DFT results

Crystal; Symmetry; Case; Functional; Remark; Result; experimental value
Ta4FeGa; P4/mcc; temperature: 1600; PET-OMat; -; max(αa, αb, αc) − min(αa, αb, αc) for 300–1600 K (MD, universal ML potential) 4.3 10⁻⁶/K; -
TiTaSbO6; Cc; -; r²SCAN; -; calculated electronic band gap 2.86 eV; -
Y3PdGe3; C2/m; -; r²SCAN; -; "G 57 GPa; modulus of elasticity 143 GPa"; -
Ta4TeSe; P4mm; -; r²SCAN+D4; -; "crystal density 12.61 g/cm³; ΔE vs. competing phases 22 meV/atom; DOS(EF) 0.79 per eV per atom"; -
SrRu2Sb2; I4/mmm; -; GGA-PBEsol; -; volume per atom 22.1 A^3/atom; -
In2V2O7; Fd-3m; -; r²SCAN; the magnetic order is undecided; "site magnetic moment (max.) 0.80 Bohr magnetons; μ_0M_s 0.20 T; energy advantage of parallel spin alignment over the best alternative arrangement 1 meV per magnetic atom"; -
Sr8V6O19; Amm2; -; HSE06; -; calculated electronic band gap 1.13 eV; -
AgRhS2; R3m; -; r²SCAN; -; bulk modulus 98 GPa; -
hexagonal La2O3; -; -; r²SCAN; -; enthalpy of formation -3.68 eV/atom; formation enthalpy -428.6 kcal/mol (hexagonal, 298 K)
MnCu4Sn; F-43m; -; r²SCAN; -; bulk modulus 126 GPa; -
Zn5SeS4; I-4; -; r²SCAN+rVV10; -; "G 34 GPa; modulus of elasticity 90 GPa"; -
Ba4InSbO8; Cmmm; -; r²SCAN; -; net magnetic moment μ 0.00 Bohr magnetons per atom; -